First-principles data

Compound  Space group  Functional  Lowest optical-branch frequency at the BZ center (negative for an imaginary mode) [1/cm]
Sc2TiNbGe2  P-4m2  PET-OMAD-S (machine-learned potential)  118.9